We ran LC-ωPBE-D3(BJ)/SMD//B3LYP-D4 with no outer waters on the aqueous conversion of [Ba(C2O4)(H2O)8] (tricapped trigonal prismatic, singlet, ligand bound by 1 carboxyl O) to [Ba(C2O4)(H2O)5] (pentagonal bipyramidal, singlet, ligand bound by 2 carboxyl O) (balanced by liquid water; ligand, in any protonation state: oxalate) (remark: not checked against measurements) and found that its standard Gibbs energy change at 25 °C is -26.0 kJ/mol.
When the reaction Ir(CH2CHCH2)(CO)3* → Ir(CH2CHCH2)(CO)2* + CO* on Ir(211) precovered with 7.7 NH per nm² (1.82 nm² cell) is calculated with harmonic transition-state theory on rev-vdW-DF2 (remark: this method missed its lab check on clean surfaces' barriers; an adsorbed state may be short-lived; it may split as it lands; may be too fast, as any rise to the separated fragments isn't counted), the log10 of the forward rate constant in s⁻¹ (200 °C) is 12.6, the log10 of the forward rate constant in s⁻¹ (300 °C) is 12.7 and the log10 of the forward rate constant in s⁻¹ (400 °C) is 12.7.
When the reaction Ni(CH2CHCH2)(Cp)* → Ni(CH2CHCH)(Cp)* + H* on Ni/Si-terminated NiSi(111) precovered with 2.6 H per nm² (supercell area of 1.16 nm²) is calculated with RPBE//rev-vdW-DF2 (remark: the surface itself rearranges; the layer rearranges into a higher form than its reference, and a lower one may exist), the energy of the transition state relative to the gas-phase reactant is 1.54 eV and the energy of the transition state less that on the clean surface, both relative to the gas is 0.68 eV.
When the amorphous phase of Ru24Ta36C40 (static configuration from a melt quench) is calculated with r2SCAN + Kubo-Greenwood on PBEsol geometries (remark: this method missed its lab check on glasses; some light atoms bonded to each other; one sample is partly crystalline; a learned potential made the glass), the residual resistivity is 213 μΩ cm.
We ran B3LYP-D4/C-PCM on the intermediate in the aqueous cleavage of the Si-O bond of Si(OH)3-OPO(OH)2 (a cluster model of phosphosilicate glass) by HF2⁻ with NH4⁺ (3 further explicit waters, etchant at 1 mol/L, its parts already together, associative path; at this point: adduct) and found that its Si-O distance (bond to the leaving group) is 1.770 Å, its Si-F distance (new bond) is 1.715 Å and its angle between the new bond and the bond to the leaving group is 178 degrees.
We ran r2SCAN on Si incorporated on the O sublattice in indium gallium zinc oxide (ZnInGaO4) (space group R3m, No. 160) (Si_O in an ordered model, O site with 1 Zn / 3 In nearest neighbours, defect charge +4, Si displaced from the lattice site, interstitial-plus-vacancy-like) (remark: rough, as an atom is too loosely held to be harmonic) and found that its on-site force constant of Si (softest direction) is 32.1 eV/Å², its on-site force constant of Si (intermediate direction) is 45.5 eV/Å² and its on-site force constant of Si (stiffest direction) is 47.9 eV/Å².
We ran G0W0@ωB97X-D3(BJ)//ωB97X-D3(BJ) on gaseous PH(NEt2)2 (name: bis(diethylamino)phosphine) and found that its binding energy of occupied level 1 (counted from the highest, with levels of like energy grouped) is 8.1 eV, its binding energy of occupied level 2 (counted from the highest, with levels of like energy grouped) is 8.6 eV, its binding energy of occupied level 3 (counted from the highest, with levels of like energy grouped) is 9.3 eV, its binding energy of occupied level 4 (counted from the highest, with levels of like energy grouped) is 11.8 eV, its binding energy of occupied level 5 (counted from the highest, with levels of like energy grouped) is 12.2 eV and its binding energy of occupied level 6 (counted from the highest, with levels of like energy grouped) is 12.4 eV.
When the etch step (*Ge)2GeBr2 + HBr(g) → (*Ge)GeBr3 + *GeH (HBr breaking the Ge-Ge back bond; once the site has reacted with 1 HBr) on Ge(111):H (1 H per top Ge) (cell area 1.25 nm²) is calculated with r2SCAN+rVV10 (remark: not checked against measurements), the adsorption energy before reaction (negative if bound) is -0.27 eV and the reaction energy (from the separated reactants to the product) is -0.13 eV.
We ran r2SCAN on monoclinic HfO2 (101) twin boundary, La on Hf site (substituting for Hf 3.4 Å from the boundary plane, charge state -1, 1 solute per 0.82 nm²) (remark: not checked against measurements; no finite-size charge correction) and found that its segregation energy from a substitutional site in bulk HfO2 (negative if bound) is -0.79 eV.
When an excess oxygen atom in a-Cu50Ta50 (averaged over structural models, ZPE neglected) is calculated with r2SCAN (remark: not checked against measurements; the glass itself settled at a site, which makes this unsure; a most stable site has a host atom moved to another place, and a lower one may have been missed; for H in metallic glasses such barriers are mostly above the measured ones; a learned potential made the glass), the activation energy of diffusion is 1.91 eV.
We ran LAK ΔSCF on r2SCAN geometries on an O atom (of a hydroxyl; neighbours Ga at 2.08 Å (which has 6 O), In at 2.14 Å (5 O), Ga at 2.16 Å (5 O); H at 0.992 Å; 0.99 Å from the defect) at interstitial H (charge +1; as a hydroxyl; nearest metals In at 2.6 Å, Ga at 2.6 Å, Ga at 2.7 Å, In at 2.9 Å and In at 2.9 Å) in a-InGaO (In:Ga = 3:1) (remark: a learned potential made the glass; without the cell's charged background, about 0.2 eV higher per unit of positive charge) and found that its core-level O 1s binding-energy shift (relative to its element's mean in the defect-free film) is 1.80 eV.
When C2H5 adlayer on Al-terminated NiAl(100) (supercell area of 1.0 nm²) is calculated with RPBE//rev-vdW-DF2 (remark: not checked against measurements), the mean formation energy per adsorbate (1.0 per nm², against CH4(g) and H2(g)) is 1.00 eV, the mean formation energy per adsorbate (3.0 per nm², against CH4(g) and H2(g)) is 1.08 eV, the mean formation energy per adsorbate (4.0 per nm², against CH4(g) and H2(g)) is 1.12 eV, the mean formation energy per adsorbate (5.0 per nm², against CH4(g) and H2(g)) is 1.26 eV, the mean formation energy per adsorbate (6.0 per nm², against CH4(g) and H2(g)) is 1.43 eV and the mean formation energy per adsorbate (7.0 per nm², against CH4(g) and H2(g)) is 1.60 eV.